We ran GFN1-xTB (tight binding) on tetragonal NbW₈ in I4/mmm (remark: without LO-TO splitting) and found that its highest Γ-point phonon frequency is 239 1/cm.
We ran TM on tetragonal MgHfZn in P4/nmm and found that its DOS within ~0.2 eV of E_F is 0.516 states/eV per atom.